Calculated properties

Formula & Space group & System & Method & Remark & Electron affinity [eV] \\
\hline
NaSbS2 & - & (001) film, about 11 Å thick, with Li for the outermost Na & PBEsol & - & 4.5 \\
Ga2In3P4Sb & Cm & (010) surface plane, 6.2 Å thick & HISS & - & 4.5 \\
PdK2S2 & Cmc2_1 & (010) surface plane, 17.2 Å thick & AM05 & - & 2.6 \\
YHBrI & R3m & atomically thin sheet, number of layers: 1 & LDA & doubtful & 3.2 \\
AlInO3 & R3c & (11-20) surface plane, 5.1 Å thick & r2SCAN & - & 4.4 \\
Sc2Se3 & Fddd & (010) surface plane, 10.7 Å thick & PBEsol & - & 4.6 \\
Sc2TiO5 & Cmcm & (001) surface, 5.0 Å film & LDA & - & 2.2 \\
ZnMgO2 & P4/nmm & (100) surface plane, 4.5 Å thick & HISS & - & 3.3 \\
TiHf2Se6 & P-31m & atomically thin sheet, number of layers: 1 & optB86b-vdW & - & 5.3 \\
Mo2WS5Te & Cm & atomically thin sheet, thickness of 2 layers & rVV10 & doubtful & 3.9 \\
ZnMg4Se5 & R3m & (11-20) surface plane, 4.1 Å thick & HSE06 & - & 3.1 \\
GeRhTe3 & - & atomically thin sheet & r²SCAN+D3(BJ)-ATM & - & 4.3 \\